With DFT-r2SCAN, we obtain for LaPdZn (P63/mmc) a La 5d orbital occupancy per atom of 2.3, a normalized first moment of the occupied La 5d projected density of states about EF of -2.20 eV, a La 4f orbital occupancy per atom of 0.2, a normalized first moment of the occupied La 4f projected density of states about EF of -1.83 eV, a Pd 4d orbital occupancy per atom of 9.4 and a normalized first moment of the occupied Pd 4d projected density of states about EF of -3.21 eV.
With r²SCAN+U, we obtain for MnTiSnO6 (P42nm) a Mn 3d orbital occupancy per atom of 4.7, a Mn 3d-band center vs. VBM (occupied states) of -4.29 eV, a Ti 3d orbital occupancy per atom of 1.8, a Ti 3d-band center vs. VBM (occupied states) of -3.64 eV, a Sn 5s orbital occupancy per atom of 0.6 and a Sn 5s-band center vs. VBM (occupied states) of -6.91 eV.
With DFT-r2SCAN, we obtain for Ta3V3Sn2 (R32) a Ta 5d orbital occupancy per atom of 4.2, a normalized first moment of the occupied Ta 5d projected density of states about EF of -1.93 eV, a V 3d orbital occupancy per atom of 3.9, a normalized first moment of the occupied V 3d projected density of states about EF of -1.41 eV, a Sn 5s orbital occupancy per atom of 1.3 and a normalized first moment of the occupied Sn 5s projected density of states about EF of -8.55 eV.
Calculations on LiTlHg2I6 (R-3) with r²SCAN+rVV10 yield a Tl 6s orbital occupancy per atom of 2.0, a Tl 6s-band center vs. VBM (occupied states) of -3.77 eV, a Tl 6p orbital occupancy per atom of 1.0, a Hg 5d orbital occupancy per atom of 10, a Hg 5d-band center vs. VBM (occupied states) of -6.43 eV and an I 5p orbital occupancy per atom of 5.4.
Calculations on Tm3FeSi3 (C2/m) with DFT-r2SCAN yield a Tm 5d orbital occupancy per atom of 2.2, a normalized first moment of the occupied Tm 5d projected density of states about EF of -2.32 eV, a Fe 3d orbital occupancy per atom of 6.8, a normalized first moment of the occupied Fe 3d projected density of states about EF of -2.27 eV, a Si 3p orbital occupancy per atom of 3.0 and a normalized first moment of the occupied Si 3p projected density of states about EF of -2.94 eV.
With DFT-r2SCAN, we obtain for Nb2VW (P4/mmm) a Nb 4d orbital occupancy per atom of 4.3, a normalized first moment of the occupied Nb 4d projected density of states about EF of -2.11 eV, a V 3d orbital occupancy per atom of 3.8, a normalized first moment of the occupied V 3d projected density of states about EF of -1.52 eV, a W 5d orbital occupancy per atom of 5.0 and a normalized first moment of the occupied W 5d projected density of states about EF of -2.09 eV.
With r²SCAN+rVV10, we obtain for InS (C2/m) an In 5s orbital occupancy per atom of 1.1, an In 5s-band center vs. VBM (occupied states) of -5.19 eV, an In 5p orbital occupancy per atom of 1.6, a S 3p orbital occupancy per atom of 4.6 and a S 3p-band center vs. VBM (occupied states) of -2.76 eV.
With DFT-r2SCAN, we obtain for Li4Tb3BiS8 (R-3m) a Tb 5d orbital occupancy per atom of 1.8, a Bi 6s orbital occupancy per atom of 2.0, a Bi 6s-band center vs. VBM (occupied states) of -9.48 eV, a Bi 6p orbital occupancy per atom of 2.1, a S 3p orbital occupancy per atom of 4.9 and a S 3p-band center vs. VBM (occupied states) of -1.97 eV.
Calculations on ErZnGa (P63/mmc) with DFT-r2SCAN yield a Ga 4p orbital occupancy per atom of 3.0 and a normalized first moment of the occupied Ga 4p projected density of states about EF of -2.31 eV.
With DFT-r2SCAN, we obtain for LiSrGaN2 (C2/m) a Ga 4s orbital occupancy per atom of 0.8, a Ga 4s-band center vs. VBM (occupied states) of -7.24 eV, a Ga 4p orbital occupancy per atom of 1.2, a Ga 4p-band center vs. VBM (occupied states) of -3.04 eV, a N 2p orbital occupancy per atom of 4.5 and a N 2p-band center vs. VBM (occupied states) of -1.74 eV.
With r²SCAN+rVV10, we obtain for C4H2N3O4Rb (P21/c) a Rb 4p orbital occupancy per atom of 6.0, a Rb 4p-band center vs. VBM (occupied states) of -8.03 eV, a C 2p orbital occupancy per atom of 2.3, a C 2p-band center vs. VBM (occupied states) of -5.62 eV, an O 2p orbital occupancy per atom of 4.7 and an O 2p-band center vs. VBM (occupied states) of -2.81 eV.
With DFT-r2SCAN, we obtain for Ca3Pt3Cu (Cmcm) a Pt 5d orbital occupancy per atom of 9.4, a normalized first moment of the occupied Pt 5d projected density of states about EF of -3.08 eV, a Cu 3d orbital occupancy per atom of 9.8 and a normalized first moment of the occupied Cu 3d projected density of states about EF of -2.54 eV.
Calculations on C16H12HgN6O4 (P-1) with r²SCAN+rVV10 yield a N 2p orbital occupancy per atom of 3.2, a N 2p-band center vs. VBM (occupied states) of -4.72 eV, a H 1s orbital occupancy per atom of 0.7 and a H 1s-band center vs. VBM (occupied states) of -5.86 eV.
With r²SCAN+rVV10, we obtain for Cs3CeU2S6 (C2/m) a U 5f orbital occupancy per atom of 3.1, a U 5f-band center vs. VBM (occupied states) of -0.33 eV, a S 3p orbital occupancy per atom of 4.8 and a S 3p-band center vs. VBM (occupied states) of -3.64 eV.
With DFT-r2SCAN, we obtain for Sr2Zn15Al2 (R-3m) a Zn 3d orbital occupancy per atom of 10, a normalized first moment of the occupied Zn 3d projected density of states about EF of -7.74 eV, an Al 3p orbital occupancy per atom of 3.3 and a normalized first moment of the occupied Al 3p projected density of states about EF of -3.70 eV.
Calculations on La2Au3Ga4Al (P-4m2) with DFT-r2SCAN yield a Ga 4s orbital occupancy per atom of 1.2, a normalized first moment of the occupied Ga 4s projected density of states about EF of -6.64 eV, a Ga 4p orbital occupancy per atom of 2.3, a normalized first moment of the occupied Ga 4p projected density of states about EF of -3.07 eV, an Al 3p orbital occupancy per atom of 2.1 and a normalized first moment of the occupied Al 3p projected density of states about EF of -3.62 eV.
Calculations on TiIrGe (P-62c) with DFT-r2SCAN yield a Ge 4p orbital occupancy per atom of 3.0 and a normalized first moment of the occupied Ge 4p projected density of states about EF of -4.14 eV.
Calculations on Ba3AlSn2O9 (P-3m1) with DFT-r2SCAN yield a Sn 5p orbital occupancy per atom of 0.9, a normalized first moment of the occupied Sn 5p projected density of states about EF of -3.91 eV, an O 2p orbital occupancy per atom of 5.2 and a normalized first moment of the occupied O 2p projected density of states about EF of -1.74 eV.
Calculations on LaCo4Cu (P-6m2) with DFT-r2SCAN yield a Cu 3d orbital occupancy per atom of 9.7 and a normalized first moment of the occupied Cu 3d projected density of states about EF of -3.37 eV.
With DFT-r2SCAN, we obtain for Ti2Pd9Pt (P4/mmm) a Ti 3d orbital occupancy per atom of 2.6, a normalized first moment of the occupied Ti 3d projected density of states about EF of -2.58 eV, a Pd 4d orbital occupancy per atom of 9.3, a normalized first moment of the occupied Pd 4d projected density of states about EF of -2.98 eV, a Pt 5d orbital occupancy per atom of 9.0 and a normalized first moment of the occupied Pt 5d projected density of states about EF of -2.51 eV.
Calculations on K2Ag2PaSe4 (C2/m) with r²SCAN+rVV10 yield a K 3p orbital occupancy per atom of 6.0, a K 3p-band center vs. VBM (occupied states) of -14.74 eV, an Ag 4d orbital occupancy per atom of 9.8, an Ag 4d-band center vs. VBM (occupied states) of -4.65 eV, a Pa 6d orbital occupancy per atom of 2.5 and a Pa 5f orbital occupancy per atom of 1.9.
Calculations on Zr2RhIr3Si4 (P-4m2) with DFT-r2SCAN yield a Si 3p orbital occupancy per atom of 2.8 and a normalized first moment of the occupied Si 3p projected density of states about EF of -4.52 eV.
Calculations on Sr2Ni5Cu5 (Pmmm) with DFT-r2SCAN yield a Ni 3d orbital occupancy per atom of 9.0, a normalized first moment of the occupied Ni 3d projected density of states about EF of -1.38 eV, a Cu 3d orbital occupancy per atom of 9.8 and a normalized first moment of the occupied Cu 3d projected density of states about EF of -2.96 eV.
Calculations on In2GeF6 (P-3m1) with DFT-r2SCAN yield a Ge 4p orbital occupancy per atom of 0.7, a Ge 4p-band center vs. VBM (occupied states) of -5.93 eV, a F 2p orbital occupancy per atom of 5.6 and a F 2p-band center vs. VBM (occupied states) of -3.92 eV.
Calculations on Hf2CuGa3 (R-3m) with DFT-r2SCAN yield a Hf 5d orbital occupancy per atom of 3.1, a normalized first moment of the occupied Hf 5d projected density of states about EF of -1.92 eV, a Cu 3d orbital occupancy per atom of 9.6, a normalized first moment of the occupied Cu 3d projected density of states about EF of -3.54 eV, a Ga 4s orbital occupancy per atom of 1.0 and a normalized first moment of the occupied Ga 4s projected density of states about EF of -7.30 eV.
Calculations on Sr8CrRh3O16 (I-42m) with DFT-r2SCAN yield a Cr 3d orbital occupancy per atom of 4.0, a normalized first moment of the occupied Cr 3d projected density of states about EF of -3.29 eV, a Rh 4d orbital occupancy per atom of 6.9, a normalized first moment of the occupied Rh 4d projected density of states about EF of -3.68 eV, an O 2p orbital occupancy per atom of 5.1 and a normalized first moment of the occupied O 2p projected density of states about EF of -3.02 eV.
With r²SCAN+rVV10, we obtain for KCu2VBr8 (P-1) a K 3p orbital occupancy per atom of 6.0, a K 3p-band center vs. VBM (occupied states) of -13.05 eV, a Cu 3d orbital occupancy per atom of 9.6, a Cu 3d-band center vs. VBM (occupied states) of -1.65 eV, a V 3d orbital occupancy per atom of 3.5 and a V 3d-band center vs. VBM (occupied states) of -2.60 eV.
With DFT-r2SCAN, we obtain for Nd(IO3)3 (P21/c) a Nd 5d orbital occupancy per atom of 1.1, a Nd 5d-band center vs. VBM (occupied states) of -3.03 eV, an I 5p orbital occupancy per atom of 2.2, an I 5p-band center vs. VBM (occupied states) of -4.92 eV, an O 2p orbital occupancy per atom of 4.9 and an O 2p-band center vs. VBM (occupied states) of -2.16 eV.
Calculations on ScPd6Si4 (P-6m2) with DFT-r2SCAN yield a Sc 3d orbital occupancy per atom of 1.8, a normalized first moment of the occupied Sc 3d projected density of states about EF of -2.27 eV, a Pd 4d orbital occupancy per atom of 9.3, a normalized first moment of the occupied Pd 4d projected density of states about EF of -4.28 eV, a Si 3p orbital occupancy per atom of 2.8 and a normalized first moment of the occupied Si 3p projected density of states about EF of -4.36 eV.
With DFT-r2SCAN, we obtain for Ca2Pt4ZnGe3 (P-4m2) a Ge 4p orbital occupancy per atom of 3.2 and a normalized first moment of the occupied Ge 4p projected density of states about EF of -3.91 eV.
With DFT-r2SCAN, we obtain for NbW3Mo2 (Imma) a Nb 4d orbital occupancy per atom of 4.2, a normalized first moment of the occupied Nb 4d projected density of states about EF of -2.57 eV, a W 5d orbital occupancy per atom of 4.9, a normalized first moment of the occupied W 5d projected density of states about EF of -2.92 eV, a Mo 4d orbital occupancy per atom of 5.2 and a normalized first moment of the occupied Mo 4d projected density of states about EF of -2.71 eV.
With DFT-r2SCAN, we obtain for MoCuAl2 (Cmmm) a Mo 4d orbital occupancy per atom of 5.6, a normalized first moment of the occupied Mo 4d projected density of states about EF of -2.43 eV, a Cu 3d orbital occupancy per atom of 9.7, a normalized first moment of the occupied Cu 3d projected density of states about EF of -3.67 eV, an Al 3p orbital occupancy per atom of 2.2 and a normalized first moment of the occupied Al 3p projected density of states about EF of -4.02 eV.